Simulation summary

compound & case & theory & remark & E$_{seg}$ at the most stable segregation site, relative to a substitutional site in bulk CuAl$_{2}$ (negative if bound) [eV] \\
\hline
Mn substituting for Cu at the (101)[010] symmetric tilt grain boundary in θ-CuAl2 & one solute atom per 0.92 nm² & GGA-PBEsol & not checked against measurements; a lower structure of the clean boundary exists & -0.10 \\